1. clean monoclinic ZrO2(-111) surface, surface Zr atom (bonded to 6 O, and to O of the adsorbate; 0.9 Å below the adsorbate-free surface's top heavy atom; one of 2 alike) beside intact adsorbed CoCp(CO)2, adsorbed at an areal density of 0.75/nm²: r2SCAN on r2SCAN+rVV10 geometries Bader atomic charge q(Zr) in the electronic ground state 2.65 e